formula & system & theory & shortest bond length from Fe to the ligand's ring N [Å] & longest bond length from Fe to the ligand's ring N [Å] & shortest Fe–O(water) distance [angstrom] & longest Fe–water bond distance [angstrom] \\
\hline
[Fe(C3H4N2)2(H2O)4]³⁺(aq) & octahedral, sextet, ligand bound by 2 ring N, protonated at ring N ×2; ligand, in any protonation state: pyrazole & B3LYP-D4/C-PCM with no outer waters & 2.031 & 2.041 & 2.051 & 2.104 \\